Compound; System; Theory; Remark; Shortest Sr–F separation, defect charge 0 [Å]; Distance of the Sr atom from the lattice site, charge 0 [Å]; Shortest Sr–F separation, defect charge -1 [Å]; Distance of the Sr atom from the lattice site, charge -1 [Å]
alpha-aluminum fluoride; Sr replacing Al (Sr_Al); DD-RSH-CAM; this charge state isn't settled; 2.20; 0.38; 2.21; 0.01